Calculated properties

Q: What does r2SCAN meta-GGA give for Sc2Ir5AlB2 (space group P4/mbm, No. 127)?
A: The cell volume per atom is 13.2 Å3/atom.

Task: estimate the r2SCAN meta-GGA result for the NaAl12 (0 0 1) surface (space group I4/mmm, No. 139).
Answer: WF 4.05 eV